Calculated properties

low-density amorphous structure of InGaZnO4 at 5.53 grams per cubic centimetre, O atom (bonded to 1 In, 1 Ga and 1 Zn; 2.84 Å from the defect) at an O vacancy holding one H (charge +1; as H on metal; the missing O was bonded to 3 In and 1 Ga; nearest metals Ga at 1.9 Å, In at 2.5 Å, In at 2.5 Å, In at 2.6 Å and Ga at 3.3 Å) | r²SCAN (remark: such values missed their lab check; a learned potential made the glass) | ¹⁷O QCC (C_Q) 5.15 MHz | quadrupolar asymmetry 0.72